First-principles data

At the r2SCAN meta-GGA level, Cs3Na5Te8 (No. 8) (remark: doubtful: it includes the strain energy of another functional's geometry) shows a mixing energy relative to NaTe and CsTe in the Pbam structure of 38.69 meV per atom.